[RPBE//rev-vdW-DF2] the reaction Ir(MeCp)(chd)(g) + 63/4 O2(g) → Ir(s) + 12 CO2(g) + 15/2 H2O(g), chd: 1,3-cyclohexadiene (remark: this method missed its lab check, putting depositions too far uphill): electronic reaction energy = -65.16 eV, reaction free energy with each gas at 1 bar (200 °C) = -66.39 eV, reaction free energy with each gas at 1 bar (300 °C) = -66.73 eV, reaction free energy with each gas at 1 bar (400 °C) = -67.08 eV
[r2SCAN+rVV10//rev-vdW-DF2] reaction Rh(CH2CHCHCH2)Cp(g) + 18 HCOOH(g) → Rh(s) + 27 CO(g) + 29/2 H2(g) + 9 H2O(g) (remark: this method missed its lab check, putting depositions too far uphill): electronic reaction energy = 30.22 eV, reaction free energy with each gas at 1 bar (200 °C) = 4.48 eV, reaction free energy with each gas at 1 bar (300 °C) = 0.04 eV, reaction free energy with each gas at 1 bar (400 °C) = -4.42 eV